Task: estimate the HSE06 result for Mn2FeSn [F-43m].
Answer: volume 17.1 Å³/atom